Task: estimate the PET-OMat-S (machine-learned potential) result for monoclinic CsBeCl₃ in C2/m (remark: without LO-TO splitting).
Answer: highest phonon wavenumber at q = 0 (without LO–TO splitting) 606 cm⁻¹

Task: estimate the PBEsol result for trigonal WMo₂AlN₄ in P3m1 (remark: without LO-TO splitting).
Answer: highest phonon wavenumber at q = 0 (without LO–TO splitting) 780 cm⁻¹

Task: estimate the PET-OMat-S (machine-learned potential) result for triclinic ordered TiTa₀.₅Nb₁.₅ in P1̄ (remark: without LO-TO splitting).
Answer: highest phonon wavenumber at q = 0 (without LO–TO splitting) 201 cm⁻¹

Q: What does PET-OMat-S (machine-learned potential) give for La4PdAg3 in P4/mmm (remark: without LO-TO splitting)?
A: The highest phonon wavenumber at q = 0 (without LO–TO splitting) is 99 cm⁻¹.

Q: What does PBEsol give for hexagonal Y₃CuGa₂Al₃ in P6̄2m (remark: without LO-TO splitting)?
A: The highest phonon wavenumber at q = 0 (without LO–TO splitting) is 303 cm⁻¹.

Q: What does PET-OMat-S (machine-learned potential) give for orthorhombic Nb₃MoRu₂ in Cmmm (remark: without LO-TO splitting)?
A: The highest phonon wavenumber at q = 0 (without LO–TO splitting) is 243 cm⁻¹.

Q: What does PBEsol give for Y2Cr2CSi2 in C2/m (remark: without LO-TO splitting)?
A: The highest phonon wavenumber at q = 0 (without LO–TO splitting) is 678 cm⁻¹.

Task: estimate the PBEsol result for tetragonal TiNiCu₂ in P4/nmm (remark: without LO-TO splitting).
Answer: highest phonon wavenumber at q = 0 (without LO–TO splitting) 291 cm⁻¹

Q: What does PBEsol give for tetragonal Ti₅Mn₄Cu in P4/mmm (remark: without LO-TO splitting)?
A: The highest phonon wavenumber at q = 0 (without LO–TO splitting) is 324 cm⁻¹.

Task: estimate the PET-OMat-S (machine-learned potential) result for V2FeGa in Ama2 (remark: without LO-TO splitting).
Answer: highest phonon wavenumber at q = 0 (without LO–TO splitting) 300 cm⁻¹

Task: estimate the PBEsol result for trigonal SrRuFeO₆ in P312 (remark: doubtful; without LO-TO splitting).
Answer: highest phonon wavenumber at q = 0 (without LO–TO splitting) 662 cm⁻¹

Q: What does PBEsol give for monoclinic CaGaI₃ in C2/m (remark: without LO-TO splitting)?
A: The highest phonon wavenumber at q = 0 (without LO–TO splitting) is 191 cm⁻¹.

Q: What does PBEsol give for CaMgIn in P-62m (remark: without LO-TO splitting)?
A: The highest phonon wavenumber at q = 0 (without LO–TO splitting) is 210 cm⁻¹.

Q: What does PBEsol give for SrCaGa2 in Amm2 (remark: without LO-TO splitting)?
A: The highest phonon wavenumber at q = 0 (without LO–TO splitting) is 196 cm⁻¹.

Task: estimate the PET-OMat-S (machine-learned potential) result for orthorhombic SrNi₂Si in Pmmn (remark: without LO-TO splitting).
Answer: highest phonon wavenumber at q = 0 (without LO–TO splitting) 391 cm⁻¹

Task: estimate the PBEsol result for monoclinic HfZrCoSi₂ in C2/m (remark: without LO-TO splitting).
Answer: highest phonon wavenumber at q = 0 (without LO–TO splitting) 432 cm⁻¹